Calculated properties

delta-TaN (space group Fm-3m, No. 225)
functional: DFT (r2SCAN)
mean absorption cross section per unit volume of a small sphere in water at wavelengths from 700 to 1350 nm: 0.42 μm² per μm³
mean absorption cross section per unit volume of a small sphere in water at wavelengths from 400 to 700 nm: 6.1 μm² per μm³